formula; symmetry; method; remark; result
Pt2AuZn; No. 25; rMS-RPBEl; -; average volume per atom 15.2 Å³ per atom
GaCl; No. 63; DFT-LDA; doubtful: it relaxed to a cell whose proportions differ from the given one's by over 8%; lowest zone-center optical phonon frequency (negative if imaginary) 44.85 1/cm
Ga4AsSb3; I-42m; HSE06 hybrid DFT; -; lowest zone-center optical phonon frequency (negative if imaginary) 63.94 1/cm
Cd5SSe3Te; No. 44; DFT (PBEsol); -; E_f -0.53 eV per atom